Simulation summary

An O atom (bonded to 2 In and 1 Ga; 2.68 Å from the defect) at interstitial H (charge -1; as H on metal; nearest metals Ga at 1.5 Å, Ga at 2.5 Å, In at 2.6 Å, In at 3.0 Å and In at 3.1 Å) in amorphous In-Ga-Zn oxide (In:Ga:Zn = 2:2:1) was studied in HSE06 on r²SCAN geometries (remark: such values missed their lab check; a learned potential made the glass; usually not the lowest form at this charge; includes a lasting rearrangement of the glass), where its ¹⁷O quadrupolar coupling constant C_Q equals 5.20 MHz.
Within HSE06 on r²SCAN geometries, an O atom (bonded to 1 In, 2 Ga and 1 Zn; 3.66 Å from the defect) at an O vacancy (charge +2; the missing O was bonded to 2 In and 1 Ga; nearest metals In at 2.5 Å, Ga at 3.0 Å, In at 3.0 Å, Zn at 3.1 Å and In at 3.3 Å) in amorphous InGaZnO4 with a low mass density of 5.53 g cm⁻³ (remark: such values missed their lab check; a learned potential made the glass) is found to have a ¹⁷O quadrupolar coupling constant C_Q of -3.82 MHz.
Within LAK on r²SCAN geometries, an O atom (bonded to 3 Ga; 2.61 Å from the defect) at interstitial H (charge +1; as a hydroxyl; nearest metals Ga at 2.3 Å, Ga at 2.6 Å, Ga at 2.7 Å, Ga at 2.8 Å and Ga at 2.9 Å) in amorphous-phase Ga2O3 (remark: such values missed their lab check; a learned potential made the glass; includes a lasting rearrangement of the glass) is found to have a ¹⁷O quadrupolar coupling constant C_Q of 5.47 MHz.
An O atom (bonded to 3 In and 1 Zn; 3.07 Å from the defect) at interstitial H (charge -1; as H on metal; nearest metals Zn at 1.7 Å, In at 2.0 Å, In at 2.8 Å, In at 3.0 Å and Zn at 3.1 Å) in non-crystalline In–Ga–Zn oxide with [In]:[Ga]:[Zn] = 5:1:6 was studied in LAK on r²SCAN geometries (remark: such values missed their lab check; a learned potential made the glass; usually not the lowest form at this charge), where its ¹⁷O quadrupolar coupling constant C_Q equals 1.31 MHz.